cubic CoPtAs (cobalt platinum arsenide) (F4̄3m) / WC / volume per atom: 15 A^3/atom